[r2SCAN+rVV10//rev-vdW-DF2] CH₃C(CH)C(CH₂)(CH₃)O* + O* -> CH₃C(C)C(CH₂)(CH₃)O* + OH* on Ru (0001) (remark: not checked against measurements): ΔrE for separately adsorbed species = 0.21 eV
[optB88-vdW//r2SCAN+rVV10] clean (110) facet of W, reaction Ru(EtCp)(NC4H4) → C11H12NRu* + H* (by C-H scission; Ru(EtCp)(NC4H4) = (ethylcyclopentadienyl)(pyrrolyl)ruthenium), 1.13 nm² surface unit cell (remark: not checked against measurements): E(adsorbed products) − E(separated reactants) = -4.36 eV
[rev-vdW-DF2] the reaction CH2C(O)CHCCHCH* + O* → CH2C(O)CHCCHC* + OH* on Rh(111) (remark: not checked against measurements): ΔrE for separately adsorbed species = 0.32 eV
[rev-vdW-DF2] dissociation of adsorbed CH₃CH₂CH₃ into CH₃CH₂CH₂* and H* on Si-terminated CoSi₂(111) (remark: not checked against measurements): ΔrE for separately adsorbed species = -0.09 eV
[HSE06-D3(BJ)//r2SCAN+rVV10] a-HfO₂ with a surface OH coverage of 6.7 per nm², reaction O-H* + Ru(EtCp)(dmpd) → O-Ru(dmpd)* + EtCpH (Ru(EtCp)(dmpd) = (2,4-dimethylpentadienyl)(ethylcyclopentadienyl)ruthenium), 1.19 nm² surface unit cell (remark: not checked against measurements; one patch of a glass that a learned potential made): E(adsorbed products) − E(separated reactants) = 0.06 eV, overall energy change of reaction from isolated reactants to isolated products = 0.65 eV, energy required to desorb the gaseous product = 0.60 eV
[optB88-vdW//rev-vdW-DF2] the reaction C2H4* → CH2CH* + H* on Al-terminated Al3Ti(110) (remark: not checked against measurements): ΔrE for separately adsorbed species = 0.17 eV
[optB88-vdW//rev-vdW-DF2] decomposition of surface-bound CH₃C(O)CHCCH₂ to surface-bound CH₃C(O)CHCCH and hydrogen adatom on Mo(321) (remark: not checked against measurements): ΔrE for separately adsorbed species = -0.93 eV
[RPBE//rev-vdW-DF2] CH₃CHCH* → CH₂CHCH* + H* on the Si-terminated (10-11) surface of hexagonal MoSi₂ (remark: not checked against measurements): ΔrE for separately adsorbed species = 0.18 eV
[rev-vdW-DF2] reaction Ru(dmbd)* → Ru(CH3C(CH)C(CH2)CH3)* + H* on Ru/Si-terminated CsCl-type RuSi(110), dmbd: 2,3-dimethylbutadiene (remark: this method puts whole depositions too far uphill): ΔrE for separately adsorbed species = 0.60 eV
[r2SCAN+rVV10] TiO₂ glass, reaction Ti-O + H2 → Ti-H + H-O of one molecule with one Ti-O bond, at one representative 2.22 Å Ti–O bond, attacked Ti coordinated by 6 O, leaving O by 4 Ti at 101°, 109° and 141° to that bond (remark: this method missed its lab check on reaction energies; a learned potential made the glass; other bonds change too; the search is unsure in glasses with a metal; reducing the cations instead may be far more favourable; includes a lasting rearrangement of the glass): energy of the product minus that of the free molecule plus the empty glass = 1.76 eV
[rev-vdW-DF2] elementary step Co(CH₃C(O)CHC(CH₂)O)* ⟶ Co* + CH₃C(O)CHC(CH₂)O* on Al/Co-terminated CoAl(110) (remark: this method puts whole depositions too far uphill; the program warned about an electronic state): ΔrE for separately adsorbed species = -0.03 eV
[r2SCAN+rVV10] hydrogenated amorphous silicon carbon nitride (SiCN:H) with 39 at.% H (model composition Si₃₆N₂₂C₂₈H₅₄), reaction Si-C + H2 → Si-H + H-C of one molecule with one Si-C bond, single typical site, bond length 1.89 Å, target Si coordination: 1 N and 3 C, leaving C coordination: 4 Si, angles to the bond at C: 89°, 104°, 132° (remark: this method missed its lab check on reaction energies; the glass is a bond-switching model): energy of the product minus that of the free molecule plus the empty glass = 1.79 eV